DFT results

RbAuS<sub>2</sub> in P4/mbm / DFT (PBEsol) (remark: without LO-TO splitting) / highest optical phonon frequency at Γ 329 cm-1
Ir<sub>5</sub>Pt in Cmmm / DFT (PBEsol) (remark: without LO-TO splitting) / highest optical phonon frequency at Γ 199 cm-1
Mg2Sc3Cu in P4/mmm / SevenNet-l3i5 (machine-learned potential) (remark: without LO-TO splitting) / highest optical phonon frequency at Γ 238 cm-1
YNiAl<sub>2</sub> in Cmmm / MACE-MPA-0 (machine-learned potential) (remark: without LO-TO splitting) / highest optical phonon frequency at Γ 379 cm-1